[rev-vdW-DF2] bare Mo(110) substrate, ordered monolayer of the phosphonic acid C2H7O3P (R-PO(OH)2 → RPO3H* + ½ H2, R = ethyl), coverage 3.58 molecules nm⁻², 1 per surface cell (remark: this kind of calculation missed its lab check): SAM thickness (uncoated surface's top atom to molecules' top atom, H atoms excluded) = 5.0 Å
[rev-vdW-DF2] bare Ta(110) substrate, ordered monolayer of the phosphonic acid C12H27O3P (R-PO(OH)2 → RPO3H* + ½ H2, R = dodecyl), coverage 5.21 molecules nm⁻², 2 per surface cell (remark: this kind of calculation missed its lab check): SAM thickness (uncoated surface's top atom to molecules' top atom, H atoms excluded) = 17.2 Å
[rev-vdW-DF2] bare W(110) substrate, ordered monolayer of the alcohol C4H10O (R-OH → RO* + ½ H2, R = butyl), coverage 4.04 molecules nm⁻², 2 per surface cell (remark: this kind of calculation missed its lab check): SAM thickness (uncoated surface's top atom to molecules' top atom, H atoms excluded) = 5.6 Å
[rev-vdW-DF2] bare (0001) surface of α-Al2O3, ordered monolayer of the carboxylic acid C13H26O2 (R-COOH → RCOO* + H*, R = dodecyl, H* on a surface anion), coverage 3.41 molecules nm⁻², 2 per surface cell (remark: this kind of calculation missed its lab check): SAM thickness (uncoated surface's top atom to molecules' top atom, H atoms excluded) = 12.1 Å
[rev-vdW-DF2] bare Cu(111) substrate, ordered monolayer of C6H6O (R-OH → RO* + ½ H2, R = phenyl), coverage 5.21 molecules nm⁻², 2 per surface cell (remark: this kind of calculation missed its lab check): SAM thickness (uncoated surface's top atom to molecules' top atom, H atoms excluded) = 5.6 Å
[rev-vdW-DF2] adsorbate-free monoclinic ZrO2(-111) surface, ordered monolayer of the phosphonic acid C12H27O3P (R-PO(OH)2 → RPO3H* + H*, R = dodecyl, H* on a surface anion), coverage 2.25 molecules nm⁻², 1 per surface cell (remark: this kind of calculation missed its lab check; protons moved, so the layer isn't quite the equation's product): SAM thickness (uncoated surface's top atom to molecules' top atom, H atoms excluded) = 8.3 Å
[rev-vdW-DF2] (111) face of Si with one Si–H bond per top-layer atom, ordered monolayer of the alkene C13H26 (Si-H* + R-CH=CH2 → Si-CH2CH2R*, R = undecyl), coverage 3.91 molecules nm⁻², 2 per surface cell (remark: this kind of calculation missed its lab check): SAM thickness (uncoated surface's top atom to molecules' top atom, H atoms excluded) = 12.3 Å
[rev-vdW-DF2] pristine anatase TiO2(101), ordered monolayer of the phosphonic acid C4H11O3P (R-PO(OH)2 → RPO3H* + H*, R = butyl, H* on a surface anion), coverage 3.45 molecules nm⁻², 2 per surface cell (remark: this kind of calculation missed its lab check): SAM thickness (uncoated surface's top atom to molecules' top atom, H atoms excluded) = 5.8 Å
[rev-vdW-DF2] bare Ru(0001) substrate, ordered monolayer of the phosphonic acid C6H7O3P (R-PO(OH)2 → RPO3* + H2, R = phenyl), coverage 3.17 molecules nm⁻², 1 per surface cell (remark: this kind of calculation missed its lab check): SAM thickness (uncoated surface's top atom to molecules' top atom, H atoms excluded) = 7.1 Å
[rev-vdW-DF2] unfunctionalized Cu2O(111), ordered monolayer of the carboxylic acid C19H38O2 (R-COOH → RCOO* + H*, R = octadecyl, H* on a surface anion), coverage 3.23 molecules nm⁻², 1 per surface cell (remark: this kind of calculation missed its lab check; a non-stoichiometric surface may be more stable; protons moved, so the layer isn't quite the equation's product; includes a rearrangement of the surface): SAM thickness (uncoated surface's top atom to molecules' top atom, H atoms excluded) = 16.6 Å
[rev-vdW-DF2] bare Pt(111) substrate, ordered monolayer of the thiol C4H10S (R-SH → RS* + ½ H2, R = butyl), coverage 5 molecules nm⁻², 1 per surface cell (remark: this kind of calculation missed its lab check): SAM thickness (uncoated surface's top atom to molecules' top atom, H atoms excluded) = 6.4 Å
[rev-vdW-DF2] adsorbate-free monoclinic HfO2(001) surface, ordered monolayer of the sulfonic acid C12H26O3S (R-SO3H → RSO3* + H*, R = dodecyl, H* on a surface anion), coverage 3.79 molecules nm⁻², 1 per surface cell (remark: this kind of calculation missed its lab check): SAM thickness (uncoated surface's top atom to molecules' top atom, H atoms excluded) = 12.2 Å
[rev-vdW-DF2] adsorbate-free monoclinic WO3(001) surface, ordered monolayer of the amine C8H19N (R-NH2 → RNH2*, R = octyl), coverage 3.69 molecules nm⁻², 2 per surface cell (remark: this kind of calculation missed its lab check): SAM thickness (uncoated surface's top atom to molecules' top atom, H atoms excluded) = 6.5 Å
[rev-vdW-DF2] bare TiN(100), ordered monolayer of the phosphonic acid C4H11O3P (R-PO(OH)2 → RPO3H* + ½ H2, R = butyl), 4.48 molecules per nm², 2 per cell (remark: this kind of calculation missed its lab check): SAM thickness (uncoated surface's top atom to molecules' top atom, H atoms excluded) = 7.3 Å
[rev-vdW-DF2] OH-terminated α-quartz SiO2(0001) with 9.7 geminal OH groups per nm², ordered monolayer of the aminosilane C8H21NSi (O-H* + R-SiMe2(NMe2) → O-SiMe2R* + HNMe2, R = butyl), coverage 3.25 molecules nm⁻², 2 per surface cell (remark: this kind of calculation missed its lab check): SAM thickness (uncoated surface's top atom to molecules' top atom, H atoms excluded) = 6.4 Å
[rev-vdW-DF2] bare Ag(111), ordered monolayer of the thiol C12H10S (R-SH → RS* + ½ H2, R = biphenyl-4-yl), 3.47 molecules per nm², 1 per cell (remark: this kind of calculation missed its lab check; without the metal adatoms that real thiolates bind): SAM thickness (uncoated surface's top atom to molecules' top atom, H atoms excluded) = 8.1 Å
[rev-vdW-DF2] bare Co(0001) substrate, ordered monolayer of the carboxylic acid C9H18O2 (R-COOH → RCOO* + ½ H2, R = octyl), coverage 5.44 molecules nm⁻², 2 per surface cell (remark: this kind of calculation missed its lab check): SAM thickness (uncoated surface's top atom to molecules' top atom, H atoms excluded) = 12.1 Å